Simulation summary

The (11-20) face of hexagonal AsC2GaTi4 (space group P-6m2, No. 187) (slab thickness = 6.2 Å) was studied in HSE06 (remark: doubtful: it includes the strain energy of another functional's geometry), where its surface energy equals 2.28 J/m². A neutral Li vacancy (next to 5 Li, 4 N and 1 V) in Li7VN4 (space group P42/nmc) (48-atom cell, from the pure elements) was studied in r2SCAN, where its formation energy equals 2.83 eV.